harmonic transition-state theory on optB88-vdW//rev-vdW-DF2 predicts that the surface reaction CH3CHCH2* → CH3CHCH* + H* on the Si-terminated IrSi(011) surface (axes b < a < c) (remark: the same calculation in rev-vdW-DF2 missed its lab check on barriers) has a log10 kf(200 °C) in s⁻¹ of 5.6, a log10 kf(300 °C) in s⁻¹ of 6.9, a log10 kf(400 °C) in s⁻¹ of 7.8, a 300 °C reverse rate constant per site at unit coverages, log10(k/s⁻¹) of 8.8 and a common logarithm of the reaction probability per molecule striking the surface from the gas at 300 °C of -2.0. CCSD(T)//PBE0-D3(BJ) predicts that the gas-phase reaction ZnMe(NHtBu) → ZnMe(NH2) + Me2C=CH2 (remark: not checked against measurements) has a HTS − H_reactants at 298 K, single step of 269.6 kJ mol⁻¹.